| Compound | Case | Method | Remark | Initial-state part of BE(Ru 3d5/2) − BE(3d5/2 of Ru bonded to 4 O in RuO$_4$ gas) [eV] |
|---|---|---|---|---|
| hydrogen-passivated Ge(100)-2×1 surface with a single H on every dimer atom | Ru atom (in HO3Ru; bonded to 3 O, and to 2 Ge of the surface) of reacted RuO4 (split into GeHO3Ru (with GeH from the slab, on Ge) and O (on Ge)), surface concentration Γ = 0.78 nm⁻² | r2SCAN ΔSCF on r2SCAN+rVV10 geometries | not checked against measurements; other products may be lower; less sure for a transition metal in a compound | -4.74 |